Simulation summary

gaseous GaMe(SMe), name: (methanethiolato)(methyl)gallium; binary-encounter-Bethe (BEB) theory on G0W0 levels//ωB97X-D3(BJ) (remark: not checked against measurements); electron energy at the ionization cross section maximum: 66 eV
bare TiSi2 (001) substrate (C54 phase), C atom (bonded to 3 H and C; one of 4 alike) of intact adsorbed Si(OEt)4, θ = 0.64 nm⁻²; PBEsol ΔSCF on r2SCAN+rVV10 geometries (remark: not checked against measurements; the thin slab distorts; the surface is metastable, as it has a lower form); core-level C 1s binding-energy shift (relative to C bonded to 3 H and C in gaseous Si(OEt)4, after adding the adsorbate-free surface's work function): -1.46 eV
amorphous In-Ga-Zn-O (In:Ga:Zn = 2:3:1), O atom (bonded to 1 In and 2 Ga; 3.13 Å from the defect) at interstitial H (charge -1; as a hydroxyl; nearest metals In at 2.6 Å, Ga at 2.6 Å, In at 2.7 Å, Ga at 2.8 Å and In at 2.8 Å); HSE06 on r2SCAN geometries (remark: such values missed their lab check; a learned potential made the glass; metals trap two of the electrons, and in HSE06 such forms are almost never as stable as charge +1; includes a lasting rearrangement of the glass); ¹⁷O quadrupolar coupling constant C_Q: 2.84 MHz
clean (111) surface of Au, reaction SiH4 → SiH3* + H* (dissociative adsorption), 1.16 nm² surface cell; RPBE//r2SCAN+rVV10 (remark: r2SCAN+rVV10 missed its lab check on barriers); ΔE‡ (from the adsorbed state): 0.81 eV; ETS relative to separated reactants: 1.05 eV; backward reaction barrier: 0.53 eV; energetic span of the reaction path (largest rise from any state to a later one): 1.05 eV
heavily doped InGaZnO4 (R3m) in which 1.4×10²¹ phosphorus atoms per cm³ replace 11.1% of the indium atoms, host crystal with unmixed Ga and Zn layers at its undoped r2SCAN lattice constants, regularly spaced neutral dopants on sites with mirror symmetry only, without spin-orbit effects; r²SCAN (remark: not checked against measurements; another form is close in energy, and other methods may prefer it; the conduction band edge is ill-defined); change in energy on doping of the lowest level arising from the conduction band edge splitting: -0.871 eV; spectral weight of the lowest level of the split conduction band edge: 38 %; change in energy on doping of the second-lowest level arising from the conduction band edge splitting: 0.437 eV; spectral weight of the second-lowest level of the split conduction band edge: 58 %
amorphous-phase Ga2O3, Ga atom (neighbours O at 1.80, 1.82, 1.83 and 1.85 Å; nearest metal Ga at 3.00 Å; 4.55 Å from the defect) at an O vacancy holding one H (charge 0; as H on metal; the missing O was bonded to 3 Ga; nearest metals Ga at 1.6 Å, Ga at 1.8 Å, Ga at 2.3 Å, Ga at 3.3 Å and Ga at 3.7 Å); HSE06 on r2SCAN geometries (remark: a learned potential made the glass; this form is never the stable one in HSE06); s-projected atomic spin population (PAW sphere): 0.005 electrons; p-electron spin moment of the atom within its PAW sphere: 0.005 electrons; d spin density integrated over the atom's PAW sphere: 0.001 electrons
Ge (germanium), substitutional P impurity next to a substitutional Bi impurity (PGe–BiGe), C3v-symmetric defect of charge 0, computed at the measured unit-cell dimensions; RPBE; P–Ge separation averaged over 3 neighbours of the defect's phosphorus atom (64-site supercell, single-k-point sampling): 2.374 Å
reaction Mn(CF3)(CO)5⁺(g) → Mn(CF3)(CO)4(g) + CO⁺(g); ωB97M-V//ωB97X-D3(BJ) (remark: not checked against measurements; far from the other functionals; the double hybrid and the other functionals disagree); D(0 K): 7.12 eV
rutile TiO2 codoped with 1 Sc_Ti and 1 P_Ti per 16 f.u., most favourable arrangement found, vanishing stress tensor, Fmm2; HSE06 on r2SCAN+rVV10 geometries (remark: not checked against measurements); calculated VBM–CBM gap: 3.32 eV
bare Rh(111) slab, C atom (bonded to H, C and Co, and to 2 Rh of the surface) of intact adsorbed dicobalt hexacarbonyl tert-butylacetylene, θ = 1.01 nm⁻²; PBEsol ΔSCF on r2SCAN+rVV10 geometries (remark: not checked against measurements; partly dissociated, with a bond stretched by over 18%; at best metastable, as a reacted form is lower); core-level C 1s binding-energy shift (relative to C bonded to H, C and 2 Co in gaseous CCTBA, after adding the adsorbate-free surface's work function): -0.87 eV
ferroelectric Pca2_1 HfO2(001) film sandwiched between W(110) electrodes under short-circuit conditions, 8 cation planes thick, bcc W strained to fit the film, abrupt single-domain model, polarization counted from cubic fluorite, with 1/2 O added and 1/2 H added for each outermost cation at its top interface, polarized toward the top interface; r2SCAN+rVV10 (remark: not checked against measurements); zero-field OOP polarization of the mid-film geometry (ref. cubic fluorite): 56.5 μC cm⁻²; D at the film center: 57.1 μC cm⁻²; strain normal to the interface at the film's mid-thickness, taking bulk with the same in-plane lattice as zero: -0.1 %; bulk-averaged out-of-plane polar cation–anion offset Δz_bulk: 0.29 Å
bare Cu2O(111), N atom (bonded to 2 C and Si) of intact adsorbed SiMe2(NMe2)2, coverage 0.81 per nm²; r2SCAN ΔSCF on r2SCAN+rVV10 geometries (remark: not checked against measurements; another termination may be more stable; the surface is metastable, as it has a lower form); N 1s core-level binding energy minus that of N bonded to 2 C and one Si in SiMe2(NMe2)2(g): 0.35 eV; ΔBE_initial(N 1s) vs. N bonded to 2 C and Si in SiMe2(NMe2)2(g): 1.79 eV; final-state contribution to the N 1s binding-energy shift relative to N bonded to 2 C and Si in gas-phase SiMe2(NMe2)2: -1.44 eV
an O vacancy with added NH near the interface of amorphous SiO2 on amorphous InGaZnO4, 1.6 Å into the amorphous SiO2 from interface 1; HSE06 (remark: one site in one model; the passivant doesn't stay bonded at the defect; not checked against measurements); Eb (positive if bound) relative to an isolated NH radical at fixed charge +2: 0.73 eV; Eb vs. free NH radical (EF = E_VBM of a-InGaZnO4, positive if bound): 0.73 eV
heavily doped InGaZnO4 (R3m) in which 3.1×10²¹ bromine atoms per cm³ replace 6.25% of the oxygen atoms, Ga, Zn in separate layers, ordered array of neutral dopants, site adjacent to 1 Ga and 3 Zn atoms, undoped-host r2SCAN cell, site point group 3m, SOC off; HSE06 on r2SCAN geometries (remark: not checked against measurements); calculated Eg (undoped host): 2.996 eV
Ru(0001) with 1.0 I per nm² on its terrace, etch step *RuI + *I → RuI2(g) (the Ru is an adatom, and takes I from the terrace), 1.01 nm² cell; rev-vdW-DF2//r2SCAN+rVV10 (remark: not checked against measurements; its electronic state is in doubt; the initial surface has a lower form; the open-shell product is less sure); reaction energy including product desorption: 6.27 eV
MgAl2O4 (magnesium aluminium oxide) (space group Fd-3m), spinel, shear system (111)[1-10], other stress components relaxed; r²SCAN (remark: past the first instability in r2SCAN); effective elastic constant of the slowest sound wave at shear strain γ = 28%: 40.5 GPa; effective elastic constant of the slowest sound wave at shear strain γ = 31.5%: 46.3 GPa; effective elastic constant of the slowest sound wave at shear strain γ = 35%: 39.7 GPa; effective elastic constant of the slowest sound wave at shear strain γ = 38.5%: 20.5 GPa
rutile titanium(IV) oxide, F-for-O substitution next to an Al-for-Ti substitution (FO–AlTi), charge +1, spin 1/2, about C1 symmetry, nucleus: O with 1 Al at 1.94 Å and 2 Ti at 2.16 to 2.17 Å, with the most spin; HSE06; ¹⁷O hyperfine coupling (Axx + Ayy + Azz)/3: -53.0 MHz; uniaxial hyperfine constant b of the oxygen-17 nucleus (A∥ = a + 2b): -131 MHz; electric quadrupole interaction constant eQV_zz/h of O-17: -14.2 MHz; asymmetry parameter η: 0.12; atomic spin population (Voronoi partitioning): 0.884 electrons; s-projected spin magnetization within the atom's PAW sphere: 0.013 electrons
Cl-adsorbed ZrN(100) (θ = 19.1 Cl/nm², initially adsorbate-free surface), 0.84 nm² surface cell; RPBE//r2SCAN+rVV10 (remark: a rebuilt layer, which a real surface needn't reach; its electronic state is in doubt; the slab may be too thin); vacuum level relative to the Fermi level: 4.32 eV; ΔΦ relative to the unmodified surface: 2.19 eV
amorphous In-Ga-Zn oxide (In:Ga:Zn = 1:1:4), O atom (bonded to 4 Zn; 2.62 Å from the defect) at an O vacancy holding one H (charge -1; as H on metal; the missing O was bonded to 1 In and 2 Zn; nearest metals Zn at 1.6 Å, Zn at 1.8 Å, In at 1.8 Å, Zn at 2.8 Å and In at 2.9 Å); HSE06 on r2SCAN geometries (remark: such values missed their lab check; a learned potential made the glass; metals trap two of the electrons, and in HSE06 such forms are almost never as stable as charge +1); ¹⁷O quadrupolar coupling constant C_Q: 1.33 MHz
InGaZnO4 (indium gallium zinc oxide) (space group P2/m), Zn on the Ga site next to a W-for-In substitution (ZnGa–WIn), with an ordered cation distribution, In sublattice site surrounded by 6 O at 2.19 Å on average, net spin moment 0 μB when the charge is +2 and 1 μB when it is +1; DD-r2SCAN; mass-weighted structural difference ΔQ = (Σ mi ΔR_i²)^½ between charge states +2 and +1: 7.24 amu^½ Å; maximum ionic displacement between the +2 and +1 charge states: 0.51 Å
hydroxylated HfO2 (monoclinic) (-111), 2.3 terminal + 2.3 bridging OH/nm^2, reaction Fe(CO)5 → Fe(CO)4* + CO (neutral ligand's displacement), 1.31 nm² surface cell; transition-state theory on rev-vdW-DF2//r2SCAN+rVV10 (remark: not checked against measurements); base-10 logarithm of the rate constant (s⁻¹) at 300 °C, with the adsorbed state as the initial state: 2.0; base-10 logarithm of the rate constant (s⁻¹) at 400 °C, with the adsorbed state as the initial state: 3.7
PbZrO3 (space group Pbam), Er on Pb's site, on the 4h site with 8 O neighbours at a mean 2.73 Å; r2SCAN with HSE06 band edges (remark: this method missed its lab check on levels); ZPL (h⁺ capture at q = -1): 3.24 eV; reorganisation energy λ for hole capture by a centre of charge -1: 0.82 eV; mean phonon energy ħω for hole capture at q = -1: 42 meV; classical hole capture barrier (q = -1): 1.81 eV; emission linewidth at 300 K for hole capture by the -1 charge state: 0.53 eV
amorphous oxide of In and Zn in the atomic ratio 1:2, O atom (bonded to 1 In and 4 Zn; 3.35 Å from the defect) at an O vacancy holding one H (charge -1; as H on metal; the missing O was bonded to 4 Zn; nearest metals Zn at 1.7 Å, Zn at 1.7 Å, Zn at 1.9 Å, Zn at 2.3 Å and Zn at 3.2 Å); r²SCAN (remark: not checked against measurements; a learned potential made the glass; it may ionize in a larger cell; metals trap two of the electrons, and in HSE06 such forms are almost never as stable as charge +1; without the cell's charged background, about 0.2 eV higher per unit of positive charge; with the core hole its sign may differ); initial-state O 1s core-level shift (CLS) from the mean O binding energy in the defect-free film: 0.20 eV; ΔEB(O 1s, initial state) with respect to the same site in the defect-free cell: 0.06 eV
bare Co(0001) slab, N atom (bonded to H, C and N) of intact adsorbed 1,2,4-triazole, θ = 1.19 nm⁻²; r2SCAN on r2SCAN+rVV10 geometries; initial-state Bader charge of N (no core hole): -0.89 e; Bader charge on core-ionised N, counting the hole's positive charge: -0.98 e; Bader electrons gained by the adsorbate upon core-hole creation (overestimates the charge transfer): 0.72
reaction Al(CH3)3* → Al(CH3)2* + CH3* on Al-terminated γ-TiAl(110) precovered with 8.8 Cl per nm², surface cell area 1.37 nm²; RPBE//rev-vdW-DF2 (remark: this method puts whole depositions too far uphill; the surface itself rearranges; the layer rearranges into a lower form than its reference; an adsorbed state may be short-lived; the layer has a lower arrangement that the search missed; the search may have missed a lower arrangement of the layer; may include a further rebuilding of the surface; the layer is metastable); ΔEr (each adsorbed species calculated separately): -0.55 eV
tetragonal rutile tin(IV) oxide, Sc-for-Sn substitution (ScSn), charge +1, spin 1, about C2v symmetry, nucleus: O with 2 Sn at 2.06 Å and 1 Sc at 2.08 Å, 2.9 Å from the atom with the most spin, mean of 2 alike; HSE06; ¹⁷O HFC principal value Aii (lowest in magnitude): 0.18 MHz; ¹⁷O HFC principal value Aii (second largest in magnitude): -2.56 MHz; largest-magnitude principal value of the ¹⁷O hyperfine tensor: -9.43 MHz; core-polarization contribution to the ¹⁷O isotropic hyperfine coupling constant: 3.27 MHz
amorphous In-Ga-Zn-O (In:Ga:Zn = 2:1:3), O atom (bonded to 4 Zn; 2.99 Å from the defect) at an O vacancy (charge +2; the missing O was bonded to 1 In, 1 Ga and 2 Zn; nearest metals Zn at 2.1 Å, Zn at 2.3 Å, In at 2.4 Å, Ga at 2.4 Å and Zn at 3.3 Å); r²SCAN (remark: such values missed their lab check; a learned potential made the glass); ¹⁷O quadrupolar coupling constant C_Q: -1.82 MHz; electric field gradient asymmetry parameter: 0.71
α-quartz SiO2(10-10) with 7.6 vicinal silanols per nm², after replacing 7.6 OH per nm² by F, 1.31 nm² surface cell; r2SCAN+rVV10; back-bond scission count per cell: 0
InP (space group F-43m), cleavage on the (111) plane, cut between atomic planes 2.56 Å apart, with In outermost on one side and P on the other; PBEsol on rescaled r2SCAN geometries (remark: not checked against measurements); peak cohesive stress in unrelaxed cleavage, approximated by the stress at r2SCAN's peak-stress opening: 15.1 GPa
solid Pt(C11H21N2)(allyl) (C11H21N2 has SMILES CC(=CC(C)=NC(C)C)[N-]C(C)C), hypothetical molecular crystal, P21/c, primitive cell containing 4 f.u., structure prototype: the Pd analog; rev-vdW-DF2 (remark: this method missed its lab check on differences between like compounds; this functional's sublimation energies depend on the pseudopotentials); static energy of sublimation ΔE_sub, phonons and molecular vibrations excluded: 122.4 kJ/mol; sublimation enthalpy at 298 K, estimated as the static lattice energy magnitude minus 2RT: 117.5 kJ/mol; negative of the intermolecular contribution to the lattice energy (−U_inter): 123.6 kJ/mol; molecular relaxation energy (gas-phase minimum minus isolated molecule at its crystal geometry): -1.2 kJ/mol
AlN(10-10), with one NH2 on each top Al and one H on each top N, band of the torsion of NH2 bonded to Al (mixed with the wag of NH2 bonded to Al; rock of NH2 bonded to Al; one mode per cell) at the reacting site before the step N-H* + MoO2Cl2 → N-MoO2Cl* + HCl, 0.9 nm² cell; rev-vdW-DF2 (remark: less sure, as it couples to atoms that were held); harmonic frequency: 622 1/cm
MgO (magnesium monoxide), Na-for-Mg substitution next to a Li-for-Mg substitution (NaMg–LiMg), charge 0, spin 1, about C2v symmetry, nucleus: O with 6 Mg at 2.10 to 2.17 Å, 2.73 Å from the atom with the most spin, mean of 2 alike; HSE06 (remark: HSE06, which gave the structure, may spread the hole too far); atomic p spin population ρp (PAW sphere): 0.113 electrons